compound	space group	case	theory	remark	result
MoWO6	Amm2	+2% (001) biaxial strain, out-of-plane dimension fixed	PBEsol	without LO-TO splitting	top optical phonon 900 cm⁻¹
InAlGa2O6	R3	under 4 GPa pressure	PBEsol	-	change in volume -1.897 %
Al2CuCo	P-6m2	-	rSCAN	-	net moment 0.3 μB per atom
TiSnPb2O6	P4mm	-	PBEsol	-	hole mass (harmonic mean over directions) 0.577 m_e; shear modulus (Hill average) 53.13 GPa; Young's modulus (Hill average) 139.0 GPa; elastic constant C11 264.5 GPa; elastic constant C12 82.43 GPa